Calculated properties

## wurtzite ZnO (P6₃mc), substitutional copper on the zinc site complexed with an oxygen vacancy (Cu_Zn–V_O), charge +2, spin 1/2, about Cs symmetry, nucleus: Cu with 3 O at 1.85 to 1.89 Å, part of the defect and with the most spin
r2SCAN on HSE06 geometries results
remark: transition-metal guests' couplings missed their lab check; much of the isotropic part may be the PAW potential's error; the orbital term is left out, and may be large
⁶³Cu isotropic hyperfine constant: -231 MHz